Simulation summary

Crystal  System  Method  Remark  Result
α-cristobalite SiO₂(101) with 4.9 Q3 silanols (single Si-OH) per nm²  reaction O-Mn(iPr-amd)* + NH3 → O-Mn(NH2)* + HiPr-amd (co-reactant's ligand exchange; following O-H* + Mn(iPr-amd)2 → O-Mn(iPr-amd)* + HiPr-amd; the grafted Mn is bonded to one O and one OH of the surface; iPr-amd = N,N'-diisopropylacetamidinato), A = 1.63 nm² per surface cell  r2SCAN+rVV10  not checked against measurements  adsorption energy before reaction, E(adsorbed) − E(separated) -0.88 eV; energy of reaction from isolated reactants to isolated products, at the best site identified 0.91 eV; energy of the adsorbed products relative to the separated reactants, before desorption 0.00 eV
H-covered Ge(111) with one adatom bound to each topmost Ge  etch step (*Ge)GeH2Cl + HCl(g) → *GeH + GeH2Cl2(g) (HCl breaking the last Ge-Ge back bond), simulation cell of 1.25 nm²  HSE06-D3(BJ)//r2SCAN+rVV10 with a CCSD(T) cluster correction  not checked against measurements  E_ads = E(surface + reactant) − E(surface) − E(reactant) -0.22 eV; energy of the separated products relative to the separated reactants 0.12 eV; reaction energy before product desorption (relative to isolated reactants) -0.19 eV; energy required to desorb the volatile reaction product 0.31 eV
H-terminated Si(111)  reaction Si(SiH3)4(g) + H* → Si(SiH3)3* + SiH4(g) (exchange with a surface group; the two bonds swap partners) at a surface Si atom, A = 1.15 nm² per surface cell  HSE06-D3(BJ)//r2SCAN+rVV10  not checked against measurements  adsorption energy before reaction, E(adsorbed) − E(separated) -0.54 eV; overall reaction energy, from separated reactants to separated products -0.67 eV; energy of the adsorbed products relative to the separated reactants, before desorption -0.86 eV; energy cost of desorbing the gaseous product from the surface 0.19 eV
β-Si₃N₄(0001) surface with 6.0 NH₂/nm² and 6.0 NH/nm²  reaction N-SiH(NH2)(NMe2)* + NH3 → N-SiH(NH2)2* + HNMe2 (co-reactant's ligand exchange; following N-H* + SiH(NMe2)3 → N-SiH(NMe2)2* + HNMe2 and then N-SiH(NMe2)2* + NH3 → N-SiH(NH2)(NMe2)* + HNMe2; the grafted Si is bonded to one NH of the surface), in-plane supercell area of 1.50 nm²  HSE06-D3(BJ)//r2SCAN+rVV10 with a ωB97M-V cluster correction  not checked against measurements  E(pre-reaction complex) − E(surface) − E(gas-phase reactant) -0.34 eV; energy of the separated products relative to the separated reactants 0.16 eV; reaction energy ΔEr before product desorption, referenced to the separated reactants -0.21 eV; ΔE for desorption of the volatile product 0.37 eV